First-principles data

ωB97X-D3(BJ) predicts that gaseous BCl2(O2CH)⁺ (doublet, cation of: dichloro(formato)borane) has a widest Cl–B–O angle of 178 ° and a bond angle ∠(O–B–O) of 56 °.